compound	case	method	remark	binding energy (positive if bound) relative to 2 separate atoms of interstitial H 4.7 Å into the monoclinic HfO2 (Fermi level at the VBM of monoclinic HfO2) [eV]
missing O atom with 2 H atoms added, near the boundary of monoclinic HfO2(001) on amorphous SiO2	within monoclinic HfO2, 2.5 Å away from interface no. 1	r2SCAN meta-GGA	one site in one model; the passivant doesn't stay bonded at the defect; its depth differs with its charge; not checked against measurements	-0.05